Calculated properties

Within LDA, In4PAs2Sb (space group P3m1, #156) (remark: without LO-TO splitting) is found to have a highest optical phonon frequency at Γ of 308 cm⁻¹. Within PBE, HfTi3NbN5 (space group R3m, #160) is found to have a cell parameter a of 3.074 Å, a lattice parameter c of 37.68 Å, a crystallographic density Dx of 7.837 g/cm³ and an average nearest-neighbour interatomic distance of 2.157 Å.